ωB97M-V//ωB97X-D3(BJ) predicts that gaseous MnO2 (name: manganese dioxide) (remark: a ground state's spin is unsure; spin-contaminated) has a change in the cation's energy on relaxing from the neutral's geometry of -0.19 eV.
ωB97M-V//ωB97X-D3(BJ) predicts that gaseous SnH2F (name: fluorodihydridotin) has a change in the cation's energy on relaxing from the neutral's geometry of -1.02 eV and a change in the anion's energy on relaxing from the neutral's geometry of -0.56 eV.
ωB97M-V//ωB97X-D3(BJ) gives gaseous TaI3 (name: tantalum triiodide) (remark: a ground state's spin is unsure) a change in the cation's energy on relaxing from the neutral's geometry of -0.12 eV and a change in the anion's energy on relaxing from the neutral's geometry of -0.23 eV.
ωB97M-V//ωB97X-D3(BJ) predicts that gaseous HfCl3(NEt2) (name: trichloro(diethylamido)hafnium) has a change in the cation's energy on relaxing from the neutral's geometry of -0.61 eV.
ωB97M-V//ωB97X-D3(BJ) gives gaseous GeClBr (name: bromochlorogermylene) a change in the cation's energy on relaxing from the neutral's geometry of -0.30 eV and a change in the anion's energy on relaxing from the neutral's geometry of -0.26 eV.
ωB97M-V//ωB97X-D3(BJ) gives gaseous PtBr3 (name: platinum tribromide) a change in the cation's energy on relaxing from the neutral's geometry of -0.26 eV and a change in the anion's energy on relaxing from the neutral's geometry of -0.14 eV.
ωB97M-V//ωB97X-D3(BJ) predicts that gaseous SiCl3(OH) (name: trichloro(hydroxy)silane) has a change in the cation's energy on relaxing from the neutral's geometry of -0.59 eV.
ωB97M-V//ωB97X-D3(BJ) gives gaseous SnH3Me (name: trihydrido(methyl)tin) a change in the cation's energy on relaxing from the neutral's geometry of -1.11 eV.